compound; symmetry; case; method; result
SrAuCuGe2; I-4m2; +0.75% biaxial strain in the (001) plane; DFT-PBEsol; minimum optical phonon frequency ω_min at the Γ point (imaginary modes negative) 17.56 cm-1
Ir1 Mn1 Te4; P2/m; -; r²SCAN+rVV10; minimum optical phonon frequency ω_min at the Γ point (imaginary modes negative) 65.88 cm-1
Hf1 S1 Se1; C2/m; on the lattice of PtSSe; r²SCAN+rVV10; minimum optical phonon frequency ω_min at the Γ point (imaginary modes negative) 58.06 cm-1
ordered InP0.6As0.4; Imm2; -; GFN1-xTB (tight binding); minimum optical phonon frequency ω_min at the Γ point (imaginary modes negative) 21.86 cm-1
Ir2 Mo1 Ti3; Cmmm; -; DFT (r2SCAN); minimum optical phonon frequency ω_min at the Γ point (imaginary modes negative) 111.0 cm-1
Ag1 F4 Y1; P4/mmm; -; DFT-PBEsol; "minimum optical phonon frequency ω_min at the Γ point (imaginary modes negative) 81.29 cm-1; mean clamped-ion dielectric constant 2.771; threshold energy for strong absorption (10 per micrometer) 5.619 eV; reflectance R at λ = 589 nm 6.656 %; real refractive index (589 nm) 1.695; extinction coefficient at 589 nm 0.000"
C1 Ru1 Ti1 V1; P-3m1; -; MACE-MPA-0 (machine-learned potential); minimum optical phonon frequency ω_min at the Γ point (imaginary modes negative) 53.13 cm-1
Ga1 N1 Sc3; P6_3/mmc; -; DFT-PBEsol; minimum optical phonon frequency ω_min at the Γ point (imaginary modes negative) 98.96 cm-1
C1 Mg2; Fm-3m; +1.5% biaxial strain in the (110) plane; DFT (r2SCAN); "minimum optical phonon frequency ω_min at the Γ point (imaginary modes negative) 361.0 cm-1; mean clamped-ion dielectric constant 7.945; mean long-wavelength refractive index 2.819"
WNb2Mo3; P4/mmm; -; DFT-PBEsol; "minimum optical phonon frequency ω_min at the Γ point (imaginary modes negative) 87.65 cm-1; ab-plane electron-phonon resistivity at 300 K 4.306 μΩ-cm; phonon-limited electrical resistivity ρc at 300 K 5.454 μΩ-cm; EPC constant λ 0.257; electronic mean free path at T = 300 K 17.42 nm"
H6 In1 Li1 Ru1; P312; -; r²SCAN+D3(BJ)-ATM; "minimum optical phonon frequency ω_min at the Γ point (imaginary modes negative) 82.29 cm-1; mean clamped-ion dielectric constant 4.973; mean long-wavelength refractive index 2.230; birefringence n∥ − n⊥ relative to the optic axis -0.504"
Si3 Ti2 V1; Amm2; -0.8% biaxial strain in the (100) plane; DFT (r2SCAN); minimum optical phonon frequency ω_min at the Γ point (imaginary modes negative) 162.6 cm-1
Ac2 Cd1 O4; I4/mmm; -; hybrid DFT (HSE06); minimum optical phonon frequency ω_min at the Γ point (imaginary modes negative) -128.9 cm-1
Li3Ga; Fm-3m; at 3 GPa; BEEF-vdW; minimum optical phonon frequency ω_min at the Γ point (imaginary modes negative) 248.2 cm-1
CdHgSSe; R3m; -; DFT-PBEsol; minimum optical phonon frequency ω_min at the Γ point (imaginary modes negative) 22.06 cm-1
O12 Sc6 W1; R-3; +3.6% shear strain between [1-100] and [0001]; DFT-PBEsol; minimum optical phonon frequency ω_min at the Γ point (imaginary modes negative) 126.3 cm-1